First-principles data

| Crystal | Space group | Method | Result |
|---|---|---|---|
| BaZnB2O5 | C2 | r²SCAN+rVV10 | density 4.36 g/cm³; cohesive energy 6.06 eV/atom |
| ZrMoTe4 | No. 10 | r²SCAN+rVV10 | density 6.74 g/cm³; energy above competing phases 113 meV/atom; cohesive energy 4.23 eV/atom; states at Fermi level 0.45 per eV per atom |